[SevenNet-0 (machine-learned potential)] vanadium monotelluride (Cmcm), +1.2% [100] uniaxial strain (remark: doubtful: it relaxed to a cell whose proportions differ from the given one's by over 8%): elastic strain energy = 0.587 meV atom⁻¹, uniaxial stress (tension positive) = 0.732 GPa
[MACE-MPA-0+D3(BJ) (machine-learned potential)] Sb8Se5STe6 (Cm), +3% [100] uniaxial strain: elastic strain energy = 2.051 meV atom⁻¹, uniaxial stress (tension positive) = 0.755 GPa
[MACE-MPA-0 (machine-learned potential)] pentaniobium trisilicide (I4/mcm), (110) in-plane biaxial strain of -1.2%: elastic strain energy = 6.556 meV atom⁻¹, mean in-plane stress σ∥ (positive = tensile) = -5.516 GPa
[MACE-MPA-0 (machine-learned potential)] NiRuF6 (P312), -2% uniaxial strain along [1-100]: elastic strain energy = 1.286 meV atom⁻¹, uniaxial stress (tension positive) = -1.720 GPa
[Stillinger-Weber (force field)] ZnHg4Se2Te3 (I-4m2), -1% biaxial strain in the (001) plane: elastic strain energy = 1.085 meV atom⁻¹, mean in-plane stress σ∥ (positive = tensile) = -0.568 GPa
[PET-OMAD-S (machine-learned potential)] SnIn2GeP4 (Fmm2), (001) in-plane biaxial strain of -1.5%: elastic strain energy = 2.409 meV atom⁻¹, mean in-plane stress σ∥ (positive = tensile) = -1.107 GPa
[GGA-PBEsol] CuScSeTe (R3m), -4.5% [11-20] uniaxial strain: elastic strain energy = 6.382 meV atom⁻¹, uniaxial stress (tension positive) = -1.584 GPa
[r2SCAN+D3(BJ)] SbS (P-3m1), (0001) in-plane biaxial strain of -0.5%: elastic strain energy = 0.366 meV atom⁻¹, mean in-plane stress σ∥ (positive = tensile) = -0.458 GPa
[MEAM (force field)] V2Pt3 (Immm), (100) in-plane biaxial strain of +1.5%: elastic strain energy = 9.178 meV atom⁻¹, mean in-plane stress σ∥ (positive = tensile) = 6.195 GPa
[PET-OMat-S (machine-learned potential)] V10Ru (C2/m), +2% biaxial strain in (001), no Poisson relaxation: elastic strain energy = 12.45 meV atom⁻¹, mean in-plane stress σ∥ (positive = tensile) = 7.157 GPa
[PET-MAD-S 1.6 (machine-learned potential)] SnSiO4 (Cc), [001]–[010] shear strain: +3%: elastic strain energy = 1.112 meV atom⁻¹, shear stress = 0.601 GPa
[PET-OMAD-S (machine-learned potential)] W2Co2NiRh (C2), (001) in-plane biaxial strain of +0.8%: elastic strain energy = 2.532 meV atom⁻¹, mean in-plane stress σ∥ (positive = tensile) = 3.994 GPa
[LDA] ScBiO4 (Cmmm), +0.5% biaxial strain in the (010) plane: elastic strain energy = 0.926 meV atom⁻¹, mean in-plane stress σ∥ (positive = tensile) = 2.345 GPa
[PET-OMat-S (machine-learned potential)] Fe5Al6 (Immm), (010) in-plane biaxial strain of +0.5%: elastic strain energy = 0.373 meV atom⁻¹, mean in-plane stress σ∥ (positive = tensile) = 0.941 GPa
[GGA-PBEsol] Co9ZnGa2 (P4/mmm), (001) in-plane biaxial strain of -4.5% (remark: doubtful): elastic strain energy = 24.86 meV atom⁻¹
[MACE-MPA-0 (machine-learned potential)] PtFe15 (Pm-3m), +1% [001] uniaxial strain: elastic strain energy = 0.504 meV atom⁻¹, uniaxial stress (tension positive) = 1.305 GPa
[PET-OMat-S (machine-learned potential)] MgAgAlSe3 (Cm), -2% uniaxial strain along [010]: elastic strain energy = 1.654 meV atom⁻¹, uniaxial stress (tension positive) = -1.020 GPa
[EAM (force field)] MgZr2Pt9 (P4/mmm), (110) in-plane biaxial strain of +1%: elastic strain energy = 0.645 meV atom⁻¹, mean in-plane stress σ∥ (positive = tensile) = 0.651 GPa
[GGA-PBEsol] Be2Zn3S5 (R3m), +2.4% [0001] uniaxial strain: elastic strain energy = 4.364 meV atom⁻¹, uniaxial stress (tension positive) = 3.517 GPa
[PET-MAD-S 1.6 (machine-learned potential)] Cd3ZnS2Te2 (R3m), +1% biaxial strain in (0001), no Poisson relaxation: elastic strain energy = 1.946 meV atom⁻¹, mean in-plane stress σ∥ (positive = tensile) = 1.074 GPa
[MACE-MPA-0 (machine-learned potential)] MgCu4Sn (F-43m), -2.25% [001] uniaxial strain: elastic strain energy = 1.969 meV atom⁻¹, uniaxial stress (tension positive) = -1.899 GPa
[PET-OMAD-S (machine-learned potential)] RuNiCu (Imm2), +0.8% [010] uniaxial strain: elastic strain energy = 0.311 meV atom⁻¹, uniaxial stress (tension positive) = 1.046 GPa
[CHGNet 0.3.0 (machine-learned potential)] Mg8SeTe7 (Pmm2), +3% [010] uniaxial strain: elastic strain energy = 1.677 meV atom⁻¹, uniaxial stress (tension positive) = 0.512 GPa
[SevenNet-l3i5 (machine-learned potential)] RbLiGeF6 (P312), (11-20) in-plane biaxial strain of +2%: elastic strain energy = 1.879 meV atom⁻¹, mean in-plane stress σ∥ (positive = tensile) = 0.913 GPa
[GGA-PBEsol] In3AlP2Sb2 (Amm2), +2% [100] uniaxial strain: elastic strain energy = 2.409 meV atom⁻¹, uniaxial stress (tension positive) = 1.357 GPa
[PET-OMat-S+D3(BJ) (machine-learned potential)] Al3GaBP5 (Cm), -2% uniaxial strain along [001]: elastic strain energy = 2.419 meV atom⁻¹, uniaxial stress (tension positive) = -2.102 GPa
[SevenNet-0 (machine-learned potential)] TiAu4 (I4/m), -3% [110] uniaxial strain: elastic strain energy = 1.669 meV atom⁻¹, uniaxial stress (tension positive) = -1.085 GPa
[PET-MAD-S 1.6 (machine-learned potential)] Hf4AlC2Se (P-6m2), (0001) in-plane biaxial strain of +0.75%: elastic strain energy = 1.629 meV atom⁻¹, mean in-plane stress σ∥ (positive = tensile) = 2.143 GPa
[MACE-MPA-0 (machine-learned potential)] CoNi3Se4 (P-43m), -1.5% biaxial strain in (110), no Poisson relaxation: elastic strain energy = 2.589 meV atom⁻¹, mean in-plane stress σ∥ (positive = tensile) = -1.562 GPa
[EAM (force field)] TiPt2Al5 (I4/mmm), -2.4% [100] uniaxial strain: elastic strain energy = 2.375 meV atom⁻¹, uniaxial stress (tension positive) = -1.904 GPa
[PET-OMat-S (machine-learned potential)] Hf2NiSi2 (C2/m), (001) in-plane biaxial strain of -1.2%: elastic strain energy = 4.713 meV atom⁻¹, mean in-plane stress σ∥ (positive = tensile) = -4.112 GPa
[SevenNet-l3i5 (machine-learned potential)] Al5Sb3Se3 (Pmm2), +2.4% [010] uniaxial strain: elastic strain energy = 2.628 meV atom⁻¹, uniaxial stress (tension positive) = 1.177 GPa